crystal, symmetry, system, theory, typical Ti–Ti NN distance [Å], typical nearest-neighbor distance from Ti to Ir [Å], typical Ir–Ir NN distance [Å]
Ir, #225, "Ti randomly substituted for Ir, 2.9 per 100 lattice sites", PBEsol, 4.50, 2.68, 2.69